formula	space group	method	result	expt.
monoclinic Rb$_2$FeAuCl$_6$	C2/m	r2SCAN+U+rVV10	crystallographic density D$_x$ 4.04 g/cm^3	-
monoclinic Na$_2$Cu$_2$ZrS$_4$	C2/m	r²SCAN	crystallographic density D$_x$ 3.91 g/cm^3; energy above the convex hull of competing phases 1 meV per atom; atomisation energy per atom 4.27 eV/atom	-
IrTa3S6	P6322	r²SCAN	crystallographic density D$_x$ 8.97 g/cm^3; energy above the convex hull of competing phases 53 meV per atom; atomisation energy per atom 5.94 eV/atom; electronic density of states at the Fermi level N(E$_F$) 0.24 per eV per atom	-
orthorhombic TcIrGa$_4$	F222	r²SCAN	crystallographic density D$_x$ 11.02 g/cm^3; energy above the convex hull of competing phases -22 meV per atom; atomisation energy per atom 4.53 eV/atom	-
tetragonal RbTlTe$_2$	I4/mcm	r²SCAN	crystallographic density D$_x$ 5.95 g/cm^3; energy above the convex hull of competing phases 1 meV per atom; atomisation energy per atom 2.52 eV/atom	-
orthorhombic ZrMn$_2$Pt$_3$Sb$_3$	Imm2	r²SCAN	crystallographic density D$_x$ 10.20 g/cm^3; energy above the convex hull of competing phases -12 meV per atom; atomisation energy per atom 4.86 eV/atom; electronic density of states at the Fermi level N(E$_F$) 0.18 per eV per atom	-
orthorhombic Hf$_2$Ni$_3$Si$_8$	Amm2	r²SCAN	crystallographic density D$_x$ 6.82 g/cm^3; energy above the convex hull of competing phases 120 meV per atom; atomisation energy per atom 5.33 eV/atom; electronic density of states at the Fermi level N(E$_F$) 0.39 per eV per atom	-
hexagonal NaCu$_3$S$_3$	P-6m2	r²SCAN	crystallographic density D$_x$ 4.29 g/cm^3; energy above the convex hull of competing phases 86 meV per atom; atomisation energy per atom 3.55 eV/atom; electronic density of states at the Fermi level N(E$_F$) 0.49 per eV per atom	-
monoclinic LaSCl	P2$_1$/c	r²SCAN	crystallographic density D$_x$ 3.94 g/cm^3; energy above the convex hull of competing phases -8 meV per atom; atomisation energy per atom 5.38 eV/atom	LaSCl (orthorhombic, α-CeSI type, Pbca): density = 4.16 g/cm³ (X-ray density, X-ray powder diffraction)
cubic Tl$_3$AsS$_4$	I-43m	r2SCAN+rVV10	crystallographic density D$_x$ 6.20 g/cm^3; energy above the convex hull of competing phases 45 meV per atom; atomisation energy per atom 3.13 eV/atom	Tl3AsS4 (Pnma): density = 6.2 g/cm³
Ta2H	C2/m	r²SCAN	crystallographic density D$_x$ 15.84 g/cm^3; energy above the convex hull of competing phases 69 meV per atom; atomisation energy per atom 6.20 eV/atom; electronic density of states at the Fermi level N(E$_F$) 0.49 per eV per atom	-
orthorhombic ScFe$_2$Si$_2$	Pbcm	GGA-PBEsol	crystallographic density D$_x$ 5.56 g/cm^3	-